Calculated properties

| compound | system | method | remark | result |
|---|---|---|---|---|
| transition state for the gas-phase addition reaction OsO4 + HCl → OsO3(OH)Cl | singlet path | ωB97X-D3(BJ) | - | magnitude of the imaginary frequency 1053 cm-1; total Hirshfeld charge on the first reactant's atoms 0.13 e |
| the transition state of the gas-phase reaction RuCp2 + SiH(NH2)3 → RuHCp + Si(NH2)3(cyclo[CHCHCHCHCH]) | singlet path; second reactant: a molecular model of a hydride on nitride; surface modeled: silicon nitride | ωB97X-D3(BJ) | another of the model's groups binds in the highest saddle, which may lie too low | magnitude of the imaginary frequency 150 cm-1; Ru-Si distance (additional bond between the two reactants) 2.40 Å; Ru-Si Mayer bond order (additional bond between the two reactants) 0.45; Ru-N distance (additional bond between the two reactants) 2.17 Å; Ru-N Mayer bond order (additional bond between the two reactants) 0.42; total Hirshfeld charge on the first reactant's atoms -0.06 e |
| transition state for gas-phase ligand exchange between BCl3 and SiH3N(CH3)2 to give BCl2N(CH3)2 and SiH3Cl | singlet path | ωB97X-D3(BJ) | - | magnitude of the imaginary frequency 192 cm-1; total Hirshfeld charge on the first reactant's atoms -0.10 e |
| abstraction saddle point of the gas-phase reaction WF6 + SiH3 → WF5 + SiH3F | doublet path | ωB97X-D3(BJ) | - | magnitude of the imaginary frequency 185 cm-1; W-Si distance (additional bond between the two reactants) 3.41 Å; W-Si Mayer bond order (additional bond between the two reactants) 0.19; total Hirshfeld charge on the first reactant's atoms -0.06 e; net spin population on the first reactant's atoms 0.25 |
| the transition state of the gas-phase oxidative addition Ir(CH2CHCH2)(CO)3 + SiH2Cl2 → Ir(CH2CHCH2)(SiH2Cl)Cl(CO)3 | singlet path | ωB97X-D3(BJ) | - | magnitude of the imaginary frequency 164 cm-1; total Hirshfeld charge on the first reactant's atoms 0.07 e |
| transition state for gas-phase ligand exchange between CrO2Cl2 and Zn(C2H5)2 to give CrO2(C2H5)Cl and Zn(C2H5)Cl | singlet path | ωB97X-D3(BJ) | - | magnitude of the imaginary frequency 166 cm-1; Cr-Zn distance (additional bond between the two reactants) 2.82 Å; Cr-Zn Mayer bond order (additional bond between the two reactants) 0.18; total Hirshfeld charge on the first reactant's atoms -0.08 e |
| saddle point of the gas-phase MoOCl4 + HOSiH2OSiH2OH → MoO(OSiH2OSiH2OH)Cl3 + HCl reaction | singlet path; second reactant: a molecular model of a pair of neighbouring silanols; surface modeled: silica | ωB97X-D3(BJ) | - | magnitude of the imaginary frequency 907 cm-1; total Hirshfeld charge on the first reactant's atoms 0.07 e |
| transition state for the oxidative addition reaction Pt(CH3)2(CO) + HCl → PtH(CH3)2Cl(CO) in the gas phase | singlet path | ωB97X-D3(BJ) | - | magnitude of the imaginary frequency 672 cm-1; total Hirshfeld charge on the first reactant's atoms 0.18 e |
| transition state of the gas-phase ligand exchange Pt(acac)2 + AlH3 → PtH(acac) + AlH2(acac) | singlet path; acac: acetylacetonate | ωB97X-D3(BJ) | - | magnitude of the imaginary frequency 301 cm-1; Pt-Al distance (additional bond between the two reactants) 2.93 Å; Pt-Al Mayer bond order (additional bond between the two reactants) 0.14; total Hirshfeld charge on the first reactant's atoms 0.28 e |
| transition state of the gas-phase protolysis Ni(CH2CHCH2)Cp + HCOOH → Ni(HCOO)Cp + CH3CHCH2 | singlet path | ωB97X-D3(BJ) | spin-contaminated | magnitude of the imaginary frequency 1195 cm-1; total Hirshfeld charge on the first reactant's atoms 0.04 e; magnitude of the net spin population on the first reactant's atoms 0.03 |
| the transition state of the gas-phase oxidative addition W(CO)5 + SiH2Cl2 → WH(SiHCl2)(CO)5 | singlet path | ωB97X-D3(BJ) | - | magnitude of the imaginary frequency 181 cm-1; total Hirshfeld charge on the first reactant's atoms -0.13 e |
| the transition state of the gas-phase oxidative addition IrCp(CO) + H2O → IrHCp(OH)(CO) | triplet path | ωB97X-D3(BJ) | - | magnitude of the imaginary frequency 115 cm-1; total Hirshfeld charge on the first reactant's atoms 0.14 e; net spin population on the first reactant's atoms 1.12 |
| transition state of the gas-phase reaction Hf(CH3O)(MeCp)2(CH3) + SiH3NHSiH3 → Hf(N(SiH3)2)(CH3O)(MeCp)(CH3) + MeCpH | singlet path; second reactant: a molecular model of an imide bridge; surface modeled: silicon nitride; MeCpH: 1-methylcyclopentadiene | ωB97X-D3(BJ) | - | magnitude of the imaginary frequency 1233 cm-1; total Hirshfeld charge on the first reactant's atoms 0.14 e |
| transition state of the gas-phase silylation TiCpCl3 + Si2H6 → Ti(SiH3)CpCl2 + SiH3Cl | singlet path | ωB97X-D3(BJ) | - | magnitude of the imaginary frequency 333 cm-1; Ti-Si distance (additional bond between the two reactants) 2.93 Å; Ti-Si Mayer bond order (additional bond between the two reactants) 0.25; total Hirshfeld charge on the first reactant's atoms 0.04 e |
| transition state for gas-phase ligand exchange between HfCl4 and SiH2Cl2 to give HfHCl3 and SiHCl3 | singlet path, step 2 of 2 | ωB97X-D3(BJ) | - | magnitude of the imaginary frequency 27 cm-1; Hf-Cl distance (additional bond between the two reactants) 2.92 Å; Hf-Cl Mayer bond order (additional bond between the two reactants) 0.19; total Hirshfeld charge on the first reactant's atoms -0.12 e |
| saddle point of the gas-phase Si(CH3)3(OCH3) + Si(NH2)(OSiH3)3 → Si(CH3)3(NH2) + Si(OCH3)(OSiH3)3 reaction | singlet path; second reactant: a molecular model of an amino group on oxide; surface modeled: silicon oxynitride | ωB97X-D3(BJ) | - | magnitude of the imaginary frequency 94 cm-1; total Hirshfeld charge on the first reactant's atoms 0.04 e |